DFT results

Q: What does r2SCAN give for TaTiW2 (#44)?
A: The ΔHf is -0.06 eV per atom.

Q: What does HSE06 give for YSbO2F2 (#115) (remark: doubtful: it includes the strain energy of another functional's geometry)?
A: The ΔHf is -2.75 eV per atom.

Task: estimate the r2SCAN+rVV10 result for Au2AgZn (#123).
Answer: ΔHf -0.16 eV per atom

Task: estimate the PET-OMAD-S (machine-learned potential) result for Zr4CuGa (I422).
Answer: ΔHf -0.29 eV per atom

Q: What does LDA give for Cd7STe6 (R-3m)?
A: The ΔHf is -0.29 eV per atom.

Task: estimate the TPSS result for Sn3As4 (P-43m) (remark: doubtful: it includes the strain energy of another functional's geometry).
Answer: ΔHf -0.04 eV per atom

Task: estimate the RPA@r2SCAN result for Sc2RhAu (#123).
Answer: ΔHf -0.89 eV per atom

Task: estimate the r2SCAN result for K2CuIrH6 (P-3m1).
Answer: ΔHf -0.35 eV per atom